Computed values

According to HSE06+rVV10 on r²SCAN+rVV10 geometries, one Mn atom on free-standing graphene with a divacancy rebuilt as three pentagons and three heptagons (remark: the same calculation in r2SCAN+rVV10 missed its lab check) has an E_sheet + E_free atom − E_sheet+atom at the most stable site of 1.60 eV and an energy at the most stable site relative to an adatom on the pristine sheet of -1.56 eV. According to HSE06+rVV10 on r²SCAN+rVV10 geometries, a single In atom adsorbed on a free-standing 1H-MoS₂ monolayer containing one substitutional Nb at one Mo site (remark: the same calculation in r2SCAN+rVV10 missed its lab check) has an E_sheet + E_free atom − E_sheet+atom at the most stable site of 3.48 eV, an ETS (through-sheet penetration, free atom = 0) of 4.21 eV, an energy at the most stable site relative to an adatom on the pristine sheet of -2.00 eV and a ΔETS for passing through the sheet (ref. adatom on pristine sheet) of 5.70 eV. According to PBEsol on rescaled r²SCAN geometries, the interstitial-substitutional H-O pair, with O replacing Ir and displaced from the ideal lattice site, in iridium [Fm3̄m] (108-site supercell, 2.13 Å apart, sharing no host neighbours, H beside 2 Ir, O beside 3 Ir) (remark: not checked against measurements; may include binding to the vacancy beside O) has a binding energy (positive for attraction) of 0.746 eV. At the RPBE on rescaled r²SCAN geometries level, the Co_Al-O_i pair in aluminum [Fm3̄m] (108-site supercell, 3.37 Å apart, sharing 2 host neighbours, O beside 4 Al) (remark: not checked against measurements; takes r2SCAN's k-mesh correction, which is too large for this functional; too high if the lone guest has a lower state with a moment; may not be converged with the k-mesh) shows a binding energy (positive for attraction) of 0.045 eV. At the r2SCAN level, the C-H pair (interstitial C and interstitial H) in Cu [Fm-3m] (108-site supercell, 4.38 Å apart, sharing no host neighbours, C beside 6 Cu, H beside 6 Cu) (remark: not checked against measurements) shows a binding energy (positive for attraction) of 0.007 eV. At the RPBE on r²SCAN+rVV10 geometries level, one Mg atom on free-standing graphene with a divacancy whose 4 rim atoms are replaced by N and O in turn (remark: the same calculation in r2SCAN+rVV10 missed its lab check) shows an E_sheet + E_free atom − E_sheet+atom at the most stable site of 2.15 eV and an energy at the most stable site relative to an adatom on the pristine sheet of -2.20 eV. According to RPBE on r²SCAN+rVV10 geometries, single cesium adatom on suspended monolayer TiS₂ (1T polytype) without defects (remark: the same calculation in r2SCAN+rVV10 missed its lab check) has an E_sheet + E_free atom − E_sheet+atom at the most stable site of 3.01 eV and an ETS (through-sheet penetration, free atom = 0) of 4.31 eV. At the rev-vdW-DF2 on r²SCAN+rVV10 geometries level, an isolated Ti atom on suspended defect-free single-layer h-BN, strained 4% biaxially in tension (remark: the same calculation in r2SCAN+rVV10 missed its lab check) shows an E_sheet + E_free atom − E_sheet+atom at the most stable site of 1.12 eV and an ETS (through-sheet penetration, free atom = 0) of 1.86 eV. At the HSE06+rVV10 on r²SCAN+rVV10 geometries level, Zn (single atom) / pristine free-standing graphene (remark: the same calculation in r2SCAN+rVV10 missed its lab check) shows an E_sheet + E_free atom − E_sheet+atom at the most stable site of 0.15 eV and an ETS (through-sheet penetration, free atom = 0) of 10.95 eV. At the rev-vdW-DF2 on r²SCAN+rVV10 geometries level, lone sodium atom on a free-standing one-layer 1H-MoS₂ membrane with one missing S atom in the top face (remark: the same calculation in r2SCAN+rVV10 missed its lab check) shows an E_sheet + E_free atom − E_sheet+atom at the most stable site of 2.19 eV, an ETS (through-sheet penetration, free atom = 0) of 5.31 eV, an energy at the most stable site relative to an adatom on the pristine sheet of -1.01 eV and a ΔETS for passing through the sheet (ref. adatom on pristine sheet) of 6.50 eV. According to rev-vdW-DF2 on r²SCAN+rVV10 geometries, single vanadium adatom on suspended monolayer ZrS₂ (1T polytype) without defects (remark: the same calculation in r2SCAN+rVV10 missed its lab check; may not be converged) has an E_sheet + E_free atom − E_sheet+atom at the most stable site of 4.24 eV and an ETS (through-sheet penetration, free atom = 0) of -2.00 eV. At the HSE06+rVV10 on r²SCAN+rVV10 geometries level, one In atom on free-standing monolayer h-BN with a 21.8° tilt boundary of pentagons and heptagons, with N-N bonds (remark: the same calculation in r2SCAN+rVV10 missed its lab check) shows an E_sheet + E_free atom − E_sheet+atom at the most stable site of 0.31 eV, an ETS (through-sheet penetration, free atom = 0) of 3.75 eV, an energy at the most stable site relative to an adatom on the pristine sheet of -0.01 eV and a ΔETS for passing through the sheet (ref. adatom on pristine sheet) of 4.05 eV. According to rev-vdW-DF2 on r²SCAN+rVV10 geometries, lone antimony atom on a free-standing one-layer 1H-WS₂ membrane with one missing S atom in the top face (remark: the same calculation in r2SCAN+rVV10 missed its lab check) has an E_sheet + E_free atom − E_sheet+atom at the most stable site of 3.11 eV, an ETS (through-sheet penetration, free atom = 0) of 4.80 eV, an energy at the most stable site relative to an adatom on the pristine sheet of -2.82 eV and a ΔETS for passing through the sheet (ref. adatom on pristine sheet) of 5.09 eV. At the RPBE on r²SCAN+rVV10 geometries level, 1T-TiS₂ monolayer, free-standing, with adjacent upper-face and lower-face S vacancies at minimum separation and one Li atom (remark: the same calculation in r2SCAN+rVV10 missed its lab check; the empty opening is metastable) shows an E_sheet + E_free atom − E_sheet+atom at the most stable site of 2.91 eV, an ETS (through-sheet penetration, free atom = 0) of -1.37 eV, an energy at the most stable site relative to an adatom on the pristine sheet of 0.26 eV and a ΔETS for passing through the sheet (ref. adatom on pristine sheet) of 1.80 eV. At the r²SCAN+rVV10 level, one W atom on free-standing pristine monolayer h-BN (remark: this method missed its lab check) shows an E_sheet + E_free atom − E_sheet+atom at the most stable site of 0.34 eV, an ETS (through-sheet penetration, free atom = 0) of 4.04 eV, an energy at the most stable site relative to bulk W of 8.02 eV and an E_f of the penetration transition state (μ_W = bulk W) of 12.40 eV. At the r²SCAN+rVV10 level, a single Li atom adsorbed on a free-standing 1H-MoS₂ monolayer containing one substitutional Nb at one Mo site (remark: this method missed its lab check) shows an E_sheet + E_free atom − E_sheet+atom at the most stable site of 3.80 eV, an ETS (through-sheet penetration, free atom = 0) of 1.75 eV, an energy at the most stable site relative to bulk Li of -2.17 eV, an E_f of the penetration transition state (μ_Li = bulk Li) of 3.37 eV, an energy at the most stable site relative to an adatom on the pristine sheet of -1.89 eV and a ΔETS for passing through the sheet (ref. adatom on pristine sheet) of 3.65 eV. At the rev-vdW-DF2 on r²SCAN+rVV10 geometries level, one Cs atom on free-standing monolayer h-BN with a V_B + 3 O complex (single B vacancy, 3 rim atoms replaced by O) (remark: the same calculation in r2SCAN+rVV10 missed its lab check) shows an E_sheet + E_free atom − E_sheet+atom at the most stable site of 0.53 eV, an ETS (through-sheet penetration, free atom = 0) of 6.61 eV, an energy at the most stable site relative to an adatom on the pristine sheet of -0.23 eV and a ΔETS for passing through the sheet (ref. adatom on pristine sheet) of 6.91 eV. According to rev-vdW-DF2 on r²SCAN+rVV10 geometries, a single In adatom on free-standing graphene containing a reconstructed V2(555-777) divacancy (remark: the same calculation in r2SCAN+rVV10 missed its lab check) has an E_sheet + E_free atom − E_sheet+atom at the most stable site of 2.19 eV, an ETS (through-sheet penetration, free atom = 0) of 5.21 eV, an energy at the most stable site relative to an adatom on the pristine sheet of -1.24 eV and a ΔETS for passing through the sheet (ref. adatom on pristine sheet) of 6.16 eV. According to r²SCAN+rVV10, one Mn atom on free-standing pristine monolayer InSe (remark: this method missed its lab check) has an E_sheet + E_free atom − E_sheet+atom at the most stable site of 1.32 eV and an energy at the most stable site relative to bulk Mn of 2.14 eV. At the rev-vdW-DF2 level, single Rh atom on freestanding 1H-phase NbS₂ monolayer with two S vacancies on opposite faces at nearest sites (remark: the same calculation in r2SCAN+rVV10 missed its lab check) shows an E_sheet + E_free atom − E_sheet+atom at the most stable site of 6.64 eV, an ETS (through-sheet penetration, free atom = 0) of -5.08 eV, an energy at the most stable site relative to bulk Rh of -0.53 eV, an E_f of the penetration transition state (μ_Rh = bulk Rh) of 1.03 eV, an energy at the most stable site relative to an adatom on the pristine sheet of -1.74 eV and a ΔETS for passing through the sheet (ref. adatom on pristine sheet) of -0.18 eV. At the r²SCAN+rVV10 level, Cu single atom + 2 V_Se (adjacent, both top layer) in free-standing 1H-WSe₂ monolayer (remark: this method missed its lab check) shows an E_sheet + E_free atom − E_sheet+atom at the most stable site of 3.38 eV, an ETS (through-sheet penetration, free atom = 0) of -0.41 eV, an energy at the most stable site relative to bulk Cu of 0.76 eV, an E_f of the penetration transition state (μ_Cu = bulk Cu) of 3.73 eV, an energy at the most stable site relative to an adatom on the pristine sheet of -2.05 eV and a ΔETS for passing through the sheet (ref. adatom on pristine sheet) of 0.91 eV. At the HSE06-D3(BJ) on r²SCAN+rVV10 geometries level, a single F atom interacting with a free-standing graphene sheet with one C vacancy (remark: barely checked against measurements) shows an E_bind at the global-minimum site (free-atom reference, bound states positive) of 4.33 eV and an energy relative to ½ F2 (at its deepest site) of -3.57 eV. According to r²SCAN+rVV10, single Pd atom on freestanding 1H-phase MoS₂ monolayer with two S vacancies on opposite faces at nearest sites (remark: this method missed its lab check) has an E_sheet + E_free atom − E_sheet+atom at the most stable site of 4.32 eV, an ETS (through-sheet penetration, free atom = 0) of -0.49 eV, an energy at the most stable site relative to bulk Pd of 0.12 eV, an E_f of the penetration transition state (μ_Pd = bulk Pd) of 3.95 eV, an energy at the most stable site relative to an adatom on the pristine sheet of -1.67 eV and a ΔETS for passing through the sheet (ref. adatom on pristine sheet) of 2.16 eV. At the rev-vdW-DF2 on r²SCAN+rVV10 geometries level, one Ni atom on free-standing graphene with a divacancy whose 4 rim atoms are replaced by N (remark: the same calculation in r2SCAN+rVV10 missed its lab check) shows an E_sheet + E_free atom − E_sheet+atom at the most stable site of 7.80 eV and an energy at the most stable site relative to an adatom on the pristine sheet of -6.29 eV.